Sb on Se's site in free-standing monolayer 1T-SnSe2
functional: rev-vdW-DF2
remark: such values missed their lab check
(-1/+1) transition level above the valence band: 0.93 eV
(-1/+1) transition level below the conduction band: -0.22 eV
(+1/-1) charge transition level relative to the vacuum level: -5.24 eV

α-cristobalite SiO2(101) slab with 4.9 single Si–OH groups per square nanometer of surface, reaction O-H* + In(NMe2)3 → O-In(NMe2)2* + HNMe2 (first ligand exchange), 1.63 nm² cell
functional: rev-vdW-DF2//r2SCAN+rVV10
remark: not checked against measurements
E(separated products) − E(separated reactants) at the best site found: -1.84 eV

P21/c-phase Hf0.5Zr0.5O2 with 3.12% of the cation sites taken by Sc and 1.56% of the anion sites taken by F, stress-free, one quasi-random Zr16Hf15ScO63F cell
functional: hybrid DFT (HSE06)
remark: not checked against measurements
tr(ε∞)/3: 4.36

the reaction Si3H8* → SiH3SiHSiH3* + H* on Ni-terminated δ-Ni2Si(100) (axes b < a < c) precovered with 2.9 CH2CHCH2 per nm², 1.05 nm² cell
functional: harmonic transition-state theory on RPBE//rev-vdW-DF2
remark: the layer rearranges into a higher form than its reference, and a lower one may exist
log10 of the reactive uptake coefficient at 300 °C, excluding site blocking by the layer: -6.5

amorphous oxide of Ga and Zn in the atomic ratio 2:1, O atom (bonded to 2 Ga and 1 Zn at 1.85 to 1.96 Å), defect-free, quenched sample 4
functional: LAK on r2SCAN geometries
remark: such values missed their lab check; a learned potential made the glass
¹⁷O quadrupole coupling C_Q (eQV_zz/h): 4.73 MHz

HfO2/SiO2 on Si0.5Ge0.5(001) pseudomorphically strained to Si, Si atom (bonded to 1 O at 1.70 Å, 1 Si at 2.42 Å and 1 Ge at 2.47 Å; 0.0 Å from the defect's centre; at the Si0.5Ge0.5/SiO2 interface at the channel's lower face) at a Si dangling bond (backed by one Ge, one O and one Si) (charge -1; at the Si0.5Ge0.5/SiO2 interface at the channel's lower face) in a stack
functional: PBEsol ΔSCF on HSE06 geometries
remark: atoms' shifts narrowly missed their lab check; one small model of the interface; the alloy is an ordered stand-in; the frozen core made Si's shifts 12% too large in test molecules
Si 2p CLS vs. the mean BE in the defect-free Si0.5Ge0.5 interior: -0.38 eV
Si 2p initial-state shift with respect to the average binding energy in the interior of the Si0.5Ge0.5 without the defect: -0.76 eV
screening contribution to the Si 2p core-level shift, referenced to the average inside the Si0.5Ge0.5 without the defect: 0.38 eV

Re_6 on fully CH3-terminated Si(111) (one CH3 on each top Si atom), lowest form found, unreacted with the surface
functional: rev-vdW-DF2
remark: the same calculation in r2SCAN+rVV10 missed its lab check; rests on an intact structure that is metastable against reacting with the surface
average adatom–adatom binding energy per atom of the cluster, isolated-adatom reference (positive = attractive): 4.44 eV
detachment energy of one atom to an isolated adatom: 7.70 eV
splitting energy into 4-atom + 2-atom adsorbed clusters: 8.58 eV
splitting energy into 3-atom + 3-atom adsorbed clusters: 9.75 eV

B–hfac bond cleavage on Rh(100) (BOC(CF3)(CHC(CF3)(O))* → hfac* + B*), hfac: hexafluoroacetylacetonate
functional: rev-vdW-DF2
remark: not checked against measurements
reaction energy for separately adsorbed reactants and products: 0.15 eV

gaseous MnCpF, name: (cyclopentadienyl)fluoromanganese
functional: CCSD(T)//ωB97X-D3(BJ)
remark: not checked against measurements
vertical IE: 8.57 eV

amorphous oxide of In and Ga in the atomic ratio 1:2, O atom (bonded to 1 In and 2 Ga; 2.81 Å from the defect) at an O vacancy with one H 2.3 Å away (charge -1; as H on metal; the missing O was bonded to 1 In and 3 Ga; the metals nearest to the vacant site are Ga at 1.6 Å, Ga at 1.7 Å, Ga at 2.3 Å, In at 2.7 Å and Ga at 3.3 Å)
functional: LAK on r2SCAN geometries
remark: such values missed their lab check; a learned potential made the glass; metals trap two of the electrons, and in HSE06 such forms are almost never as stable as charge +1
¹⁷O quadrupole coupling C_Q (eQV_zz/h): 5.43 MHz

cubic gold dialuminide (AuAl2) (Fm-3m, No. 225), S hopping between interstitial positions, at rest S takes a site of Au and pushes that atom out, under 1 bar of S2, as if the solution stayed dilute and no compound formed
functional: PBEsol + harmonic transition-state theory on rescaled r2SCAN geometries and vibrations
remark: not checked against measurements; the lowest interstitial has a host atom off its site, which may take a high barrier to reach; in the undisturbed crystal it would dissolve less, bind to vacancies more strongly and perhaps move faster
log10 permeability in atoms/(m·s) at 100 °C: -2.6
log10 permeability in atoms/(m·s) at 400 °C: 7.0
log10 permeability in atoms/(m·s) at 800 °C: 11.4

orthorhombic-phase (100) HfO2 on top of a-SiO2, Si atom (bonded to 4 O at 1.60 to 1.65 Å; 3.1 Å from the defect's centre; 1.7 Å into the amorphous SiO2 from the interface) at interstitial H (charge -1; 1.1 Å into the orthorhombic HfO2 from the interface) in a stack
functional: HSE06 ΔSCF
remark: atoms' shifts narrowly missed their lab check; one small model of the interface; the frozen core made Si's shifts 12% too large in test molecules
Si 2p CLS vs. the same atom with the defect absent: -0.34 eV

H2_ad on the CoSi(100) facet terminated by both Co and Si and already bearing H adatoms at an areal density of 17.9 nm⁻², 1.17 nm² cell
functional: RPBE//rev-vdW-DF2
remark: the same calculation in rev-vdW-DF2 missed its lab check on clean surfaces; it binds differently on the clean surface
coverage-induced change in adsorption energy from the clean surface (positive if weaker): 0.46 eV

amorphous indium gallium zinc oxide with an atomic ratio of In:Ga:Zn = 4:1:1, H on metal at an O vacancy holding one H (charge -1; with two electrons trapped on metals)
functional: DFT (r2SCAN)
remark: such values missed their lab check, which had only other elements; a learned potential made the glass; most sites may ionize in a larger cell; some sites aren't minima in HSE06; some sites include a lasting rearrangement of the glass; most sites are probably less stable than at charge +1
unsigned quadrupolar coupling C_Q of the ²H nucleus, average of 23 sites: 0.059 MHz
lowest absolute value of C_Q(²H) across 23 sites: 0.027 MHz
max. absolute ²H QCC (C_Q, 23 sites): 0.095 MHz
standard deviation (1σ) of the magnitude of the ²H quadrupolar coupling constant C_Q over 23 sites: 0.017 MHz
²H quadrupole coupling constant magnitude C_Q averaged over the 3 sites where the ²H bonds to 1 In: 0.061 MHz
²H quadrupole coupling constant magnitude C_Q averaged over the 6 sites where the ²H bonds to 2 In: 0.060 MHz

amorphous In-Ga-Zn oxide (In:Ga:Zn = 3:2:1), In atom (bonded to 6 O at 2.10 to 2.22 Å), defect-free, quenched sample 7
functional: LAK on r2SCAN geometries
remark: such values missed their lab check, which had only other elements; a learned potential made the glass; the sign means little, as η is near 1
C_Q(¹¹⁵In): -127 MHz

the aqueous oxidation of the Si-H bond of Si(GeH3)3-H (a cluster model of SiGe) by H2SO5, 3 further explicit waters, etchant at 1 mol/L, its parts already together, one-step oxidation
functional: ωB97M-V/C-PCM//B3LYP-D4
remark: this method missed its lab check
complexation free energy at 25 °C (reactant complex minus separated reactants): 40.0 kJ mol⁻¹
Gibbs free energy of the product complex relative to the separated reactants at 25 °C: -386.2 kJ mol⁻¹